{"compound": "tetragonal LaC2", "system": "+1.6% uniaxial strain parallel to [001]", "method": "PBEsol", "density of states within about 0.2 eV of the Fermi energy [states/eV per atom]": 0.341, "mean Fermi velocity ⟨v_F⟩ [10⁵ m/s]": 7.325, "E_strained − E_unstrained [meV/atom]": 4.168, "tension-positive uniaxial stress [GPa]": 5.320}
{"compound": "CoNiSi4", "space_group": "No. 123", "system": "-1.6% uniaxial strain parallel to [100]", "method": "PBE", "density of states within about 0.2 eV of the Fermi energy [states/eV per atom]": 0.180}
{"compound": "HfTiSi4", "space_group": "No. 38", "system": "+0.75% uniaxial strain parallel to [100]", "method": "PBE", "density of states within about 0.2 eV of the Fermi energy [states/eV per atom]": 0.238, "E_strained − E_unstrained [meV/atom]": 0.618, "tension-positive uniaxial stress [GPa]": 1.798}
{"compound": "Al3P2As", "space_group": "No. 164", "method": "r2SCAN", "density of states within about 0.2 eV of the Fermi energy [states/eV per atom]": 0.250}
{"compound": "Ni2InSn", "space_group": "Fm-3m", "system": "-1% biaxial strain in the (001) plane", "method": "vdW-DF-cx", "density of states within about 0.2 eV of the Fermi energy [states/eV per atom]": 0.317, "mean Fermi velocity ⟨v_F⟩ [10⁵ m/s]": 8.090, "E_strained − E_unstrained [meV/atom]": 1.340, "average in-plane stress (tensile positive) [GPa]": -1.265}
{"compound": "V2S3Te", "space_group": "No. 156", "system": "lattice fixed to that of Mo2S3Te", "method": "PBE+D3(BJ)", "density of states within about 0.2 eV of the Fermi energy [states/eV per atom]": 0.586, "spin polarization near the Fermi level [%]": -48.76, "max. atomic spin moment m_s [μ_B]": 0.667}
{"compound": "SnTe2", "space_group": "No. 164", "system": "lattice fixed to that of PtTe2", "method": "PBE+D3(BJ)", "density of states within about 0.2 eV of the Fermi energy [states/eV per atom]": 0.400, "mean Fermi velocity ⟨v_F⟩ [10⁵ m/s]": 11.59}
{"compound": "NbPtS4", "space_group": "P2/m", "system": "at 1 GPa", "method": "r2SCAN+rVV10", "density of states within about 0.2 eV of the Fermi energy [states/eV per atom]": 0.601}
{"compound": "Ti3Ta2Rh4Cu", "space_group": "No. 99", "method": "RPBE", "density of states within about 0.2 eV of the Fermi energy [states/eV per atom]": 1.035}
{"compound": "MoGaAs", "space_group": "No. 107", "system": "(110) plane strained biaxially by +1.6%, remaining dimensions unchanged", "method": "PW91", "density of states within about 0.2 eV of the Fermi energy [states/eV per atom]": 0.235, "mean Fermi velocity ⟨v_F⟩ [10⁵ m/s]": 3.525}
{"compound": "NiAl3", "space_group": "No. 166", "system": "ε_biax = +0.75% in the (0001) plane", "method": "rSCAN", "density of states within about 0.2 eV of the Fermi energy [states/eV per atom]": 0.281}
{"compound": "MgAu4Sn", "space_group": "No. 216", "method": "PBEsol", "density of states within about 0.2 eV of the Fermi energy [states/eV per atom]": 0.362}